One Kr atom in amorphous SiOCN network in which 11% of the atoms are hydrogen (simulation cell Si40O40N18C10H14) (at rest in the lowest-energy site of one cell, centered 2.8 Å from the nearest atom of the pristine glass, shortest contact Kr–H 2.80 Å) was studied in r²SCAN+rVV10 (remark: the glass is a bond-switching model), where its Bader charge on Kr equals 0.01 e, its greatest distance moved by any atom of the glass equals 0.06 Å and its strain energy stored in the glass equals 0.00 eV.
One Kr atom in amorphous carbon hydrogenated to 36 at.% H (model composition C96H54) (TS geometry at one supercell's bottleneck, centred 1.49 Å from the nearest atom of the empty host, with a closest Kr–H contact of 1.94 Å) was studied in r²SCAN+rVV10 (remark: the glass is a bond-switching model), where its Bader charge on Kr equals 0.02 e, its greatest distance moved by any atom of the glass equals 0.94 Å and its strain energy stored in the glass equals 1.29 eV.
Within r²SCAN+rVV10, one Kr atom in amorphous SiO2 of ordinary density, built by bond switching (at one cell's bottleneck, in a ring of 7 Si and 7 O atoms, centred 2.22 Å from the nearest atom of the undisturbed glass, closest contact Kr to O 2.69 Å, at the transition state) (remark: the glass is a bond-switching model) is found to have a Bader charge on Kr of 0.02 e, a greatest distance moved by any atom of the glass of 0.48 Å and a strain energy stored in the glass of 0.65 eV.